{"formula": "a free-standing (-111) film of 6 cation layers cut from monoclinic (P21/c) HfO2", "case": "bare, doped with 1 Ba for Hf and 1 O vacancy per 44 Å² cell, dopants in the second cation layer", "xc": "one-shot HSE06 on r²SCAN+rVV10 orbitals and geometries", "remark": "the same calculation in r2SCAN+rVV10 missed its lab check", "segregation energy from the film's middle (negative if favorable) [eV per Ba]": -0.272}